| formula | space group | functional | vibrational Helmholtz free energy at 50 K [meV per atom] | vibrational Helmholtz free energy at 100 K [meV per atom] | vibrational Helmholtz free energy at 200 K [meV per atom] | vibrational Helmholtz free energy at 298 K [meV per atom] | vibrational Helmholtz free energy at 600 K [meV per atom] | vibrational Helmholtz free energy at 1000 K [meV per atom] |
|---|---|---|---|---|---|---|---|---|
| ordered CdTe₀.₅Se₀.₅ | No. 160 | r2SCAN+rVV10 | 18 | 10 | -20 | -63 | -236 | -526 |